r²SCAN+U gives Mn6O5F7 [Amm2] a mean Bader basin volume V_Bader of Mn of 8.3 Å³, a mean Bader basin volume V_Bader of O of 13.4 Å³ and a mean Bader basin volume V_Bader of F of 12.7 Å³.